Computed values

formula, space group, theory, K_0 [GPa]
LaTiAu2Ga, I-4m2, HSE06 hybrid DFT, 102
CdAlInS4, I-4, PET-OMat-S (machine-learned potential), 13
MgNbIrZn, F-43m, HSE06 hybrid DFT, 171
Cr7Al2, P-3m1, PET-OMat-S (machine-learned potential), 101
Sc2TiB6, P6/mmm, r2SCAN meta-GGA, 214
TaW5, Cmmm, SevenNet-l3i5 (machine-learned potential), 301
Li2Ga2S3Se, C2, SevenNet-0 (machine-learned potential), 36
Sc3Ga, Pm-3m, DFT (PBEsol), 69
HfTi3CN3, Pm-3m, HSE03, 292
TaTiSi, P-62m, DFT (PBEsol), 191
TiTaWRu, P4mm, DFT (PBEsol), 243
LaAuZnGa2, I-4m2, PET-OMat-S (machine-learned potential), 78